Calculated properties

At the PBEsol ΔSCF on r2SCAN+rVV10 geometries level, an N atom (in a molecule with no bond to the surface; bonded to 2 C and Hf; one of 3 alike) of intact adsorbed HfCp(NMe2)3 on amorphous SiO2 with 4.1 OH per nm² (coverage 0.69 per nm²) (remark: its lab check passed, but had no case like this; one small patch, and a learned potential made the glass; the surface is metastable, as it has a lower form; at best metastable, as a reacted form is lower) shows a N 1s BE (vs. E_vac of the adsorbate-free surface, one-point calibration to experiment) of 403.60 eV.

According to HSE06 at r2SCAN's lattice, a chlorine–nitrogen defect pair (Cl_C–N_C) in 4H-carborundum (4H polytype, charge +2, C1 symmetry) has a mean separation of the defect's nitrogen atom from 3 neighbouring silicon atoms of 1.762 Å.

According to HSE06 (partly with r2SCAN force constants) + T-matrix and Boltzmann transport, N on O's site in monoclinic ZrO2 (space group P21/c) (threefold O site, charge -1, no free-carrier scattering, 1e20 defects/cm³, averaged over directions) (remark: the same calculation in r2SCAN missed its lab check on dopants that give free carriers; the host's anharmonic force constants fit less well than usual) has a phonon thermal conductivity at room temperature with the defect's mass mismatch but unchanged force constants of 11.1 W/m-K.

According to rev-vdW-DF2, the decomposition of MoOCl4* to MoOCl3* + Cl* over silicon-terminated tetragonal MoSi2(112) with preadsorbed oxygen (12.1 atoms/nm²) (1.24 nm² cell) (remark: this method missed its lab check on clean surfaces' barriers; the surface itself rearranges; it may split as it lands; the layer has a lower arrangement that the search missed; may include a further rebuilding of the surface; the products may have a lower form, or attract; the top lies below the separated reactants or products) has a reverse reaction barrier with respect to separately adsorbed products of -0.24 eV.

According to rev-vdW-DF2, subsurface interstitial H under the Al-terminated γ-TiAl(110) surface (indices of the four-atom cell, 1.5 H atoms/nm², most stable site 2.15 to 4.3 Å deep) (remark: this method missed its lab check on pure metals) has a ΔE_abs for ½ H2(g) → H(abs) (exothermic negative) of 0.24 eV and a ΔE relative to on-surface H of 0.78 eV.

At the PBE0-D3(BJ) on r2SCAN+rVV10 geometries level, the reaction Si-H + HBr → Si-Br + H2 of one molecule with one Si-H bond in hydrogenated amorphous silicon carbonitride (a-SiCN:H, 39 at.% H, Si36N22C28H54 cell) (at one 1.49 Å bond picked as typical, with the attacked Si bonded to 2 H and 2 C, and the leaving H to 1 Si) (remark: barely checked against measurements; the glass is a bond-switching model; probably about 0.2 eV too low, to judge by coupled cluster on molecules) shows a barrier height ΔE‡ relative to the infinitely separated molecule and glass of 0.95 eV and an E_act with respect to the molecule's most favorable state next to the bond of 1.39 eV.

According to HSE06 at r2SCAN's lattice, C on O's site next to Nb on Hf's site in monoclinic HfO2 (space group P21/c) (charge +3, at a 3-fold site of O, C1 symmetry, local vibrational mode: the only one) (remark: its lab check passed, but had no case like this; the structure may be metastable in r2SCAN) has a harmonic frequency of 967 cm-1.

At the r²SCAN level, wurtzite ZnO with Be on 8.33% of the cation sites ((0001) film at +2% biaxial strain, one quasi-random Zn44Be4O48 cell, single domain) (remark: not checked against measurements) shows a piezoelectric stress constant e33 of 1.53 C/m2, a piezoelectric stress constant e31 of -0.45 C/m2, a piezoelectric stress constant e15 of -0.39 C/m2 and an effective thin-film piezoelectric coefficient e31,f of -1.28 C/m2.

According to HSE06 (partly with r2SCAN force constants) + T-matrix and Boltzmann transport, beryllium replacing boron in zinc-blende boron monophosphide (charge -1, no free-carrier scattering, 1e20 defects/cm³) (remark: the same calculation in r2SCAN missed its lab check on dopants that give free carriers) has a relative reduction in κph (300 K) of 30 % and an extra thermal resistivity at room temperature of 0.80 m K/kW.

According to GGA-PBEsol, the band of the Zn-S stretch of SH bonded to Zn (2 modes per cell) on mixed adlayer of H2S, SH and H on sphalerite-structure ZnS(110), formed by adsorbing one molecule per top-layer Zn and dissociating a third of the molecules (1.2 nm² cell) has a mean internuclear distance r of the bonds taking part in the stretch of 2.291 Å.

According to DFT-LDA, polar orthorhombic Hf0.5Zr0.5O2 (space group 29) with cation-site Mg at 3.12% and compensating O vacancies on 1.56% of the O sublattice ((001) film at -3% biaxial strain, one quasi-random Zr16Hf15MgO63 cell, uniform polarization reversal with oxygen crossing the cation planes, through Pbcm) (remark: the same calculation in r2SCAN+rVV10 missed its lab check; real films switch at far lower fields) has an intrinsic Ec from the steepest slope of the path (forward) of 18.8 MV/cm and an intrinsic Ec from the steepest slope of the path (backward) of 18.4 MV/cm.

At the r2SCAN with semicore states level, an O atom (bonded to 1 In, 1 Ga and 1 Zn at 1.82 to 2.13 Å) in amorphous InGaZnO4 (cooled at 3 K/ps) (defect-free, quenched sample 3) (remark: such values missed their lab check; a learned potential made the glass) shows a C_Q(¹⁷O) of 4.57 MHz.

According to r2SCAN+rVV10//rev-vdW-DF2, C-H bond scission in adsorbed CH to give C* + H* on Al/Rh-terminated RhAl(110) (remark: the same calculation in rev-vdW-DF2 missed its lab check) has a forward activation barrier from the adsorbed reactant of 1.48 eV.

At the optB88-vdW//r2SCAN+rVV10 level, tetrakis(dimethylamido)hafnium adsorbed on a full inhibitor layer of butylphosphonic acid (bound by BuPO3H2 + OH* → PC4H10O3* + H2O; 4.7 per nm²) on amorphous Ta2O5 surface with an OH density of 4.7 nm⁻² (1.27 nm² cell) (remark: not checked against measurements; one patch of a glass that a learned potential made; the slab has a lower form) shows a non-dissociative adsorption energy (negative if bound) of -0.98 eV.

At the RPBE//rev-vdW-DF2 level, PF3 adsorbed on O-precovered Rh(111) with 6.0 O atoms per nm² (1.01 nm² cell) (remark: the same calculation in rev-vdW-DF2 missed its lab check on clean surfaces) shows an energy of adsorption (negative = exothermic) of -0.97 eV and a ΔΔE_ads vs. clean surface (positive = weaker binding) of 0.23 eV.

At the dielectric-dependent range-separated hybrid r2SCAN level, a vacancy of O in free-standing monolayer SnO (remark: an unsure charge correction; such values missed their lab check) shows a charge-state transition level (+2/+1) referenced to the VBM of 2.12 eV, a charge-state transition level (+2/+1) under the CBM of 3.50 eV and a (+2/+1) transition level referenced to vacuum of -4.93 eV.

At the r2SCAN+rVV10 level, antipolar orthorhombic (Pbca) Hf0.5Zr0.5O2 with Si on 6.25% of the cation sites (clamped to the polar phase's (001) plane at -1% biaxial strain, in its own lowest orientation, one quasi-random Hf15Zr15Si2O64 cell) (remark: not checked against measurements) shows a smallest pseudocubic lattice constant of 4.973 Å, an intermediate pseudo-cubic cell parameter of 5.056 Å and a maximum pseudocubic lattice parameter of 5.241 Å.

At the DFT-LDA level, the polar Pca2₁ phase of ZrO2 with 3.12 cat.% Y and 3.12 cat.% Ta (stress-free, one quasi-random Zr30YTaO64 cell, uniform polarization reversal with oxygen crossing the cation planes, through Pbcm) (remark: the same calculation in r2SCAN+rVV10 missed its lab check; real films switch at far lower fields) shows an intrinsic Ec from the steepest slope of the path (forward) of 14.6 MV/cm and an intrinsic Ec from the steepest slope of the path (backward) of 14.9 MV/cm.

At the transition-state theory with Eckart tunneling on r2SCAN-D4//ωB97X-D3(BJ) level, the bimolecular gas-phase insertion step SiCl2 + TiCl4 → Ti(SiCl3)Cl3 (remark: the same calculation in ωB97M-V missed its lab check on rates; a lower saddle may exist; overstated, as the saddle lies below the reactants; may be far slower at low pressure) shows a common logarithm of the high-pressure limiting rate coefficient in cm³ molecule⁻¹ s⁻¹ at 100 °C of -13.0, a common logarithm of the high-pressure limiting rate coefficient in cm³ molecule⁻¹ s⁻¹ at 200 °C of -13.3, a common logarithm of the high-pressure limiting rate coefficient in cm³ molecule⁻¹ s⁻¹ at 300 °C of -13.4 and a common logarithm of the high-pressure limiting rate coefficient in cm³ molecule⁻¹ s⁻¹ at 400 °C of -13.5.

According to rev-vdW-DF2, the sublimation 1/2 Ga2(C2H7N2)2H4(s) → GaC2H9N2(g) (C2H7N2 has SMILES CN(C)[NH-]) (molecular crystal, space group Cc, 2 formula units per primitive cell) (remark: this method missed its lab check on differences between like compounds) has a ΔZPE of sublimation of -8.1 kJ/mol.

At the rev-vdW-DF2 level, an adlayer of AlCl on Al-terminated θ-CuAl2(001) (1.46 nm² cell) (remark: not checked against measurements; lies above a mixture of thinner and denser layers in rev-vdW-DF2) shows a ΔE_ads per adsorbate (mean, 5.5 nm^-2, negative = exothermic) of -1.88 eV and a ΔE_ads per adsorbate (mean, 6.8 nm^-2, negative = exothermic) of -1.86 eV.

At the detailed balance with unit sticking on RPBE//rev-vdW-DF2 level, CHCCHCCHCHO adsorbed on Ru(0001) (remark: the same calculation in rev-vdW-DF2 missed its lab check on binding energies) shows a log₁₀ of the desorption rate coefficient in s⁻¹ at 200 °C of -23.7, a log₁₀ of the desorption rate coefficient in s⁻¹ at 300 °C of -15.8 and a log₁₀ of the desorption rate coefficient in s⁻¹ at 400 °C of -10.3.

According to HSE, a Si atom (bonded to 1 O at 1.66 Å, 2 Si at 2.38 to 2.44 Å and 1 Ge at 2.40 Å; 0.7 Å into the Si0.5Ge0.5 from the interface) in a stack of SiO2 on relaxed Si0.5Ge0.5(001) (remark: one small model of the interface; the alloy is an ordered stand-in) has an IAO atomic charge of silicon in the electronic ground state of 0.56 e.

At the DFT-LDA level, a 4-layer stack of WSe2 in AbA CaC BcB CbC stacking (sites lettered from the bottom, anions in capitals) (remark: not checked against measurements) shows an average electrostatic potential at the atoms of layer 2 relative to those of layer 1 (layers numbered from the bottom) of 77.6 mV, an average electrostatic potential at the atoms of layer 3 relative to those of layer 2 (layers numbered from the bottom) of 64.4 mV and an average electrostatic potential at the atoms of layer 4 relative to those of layer 3 (layers numbered from the bottom) of -12.2 mV.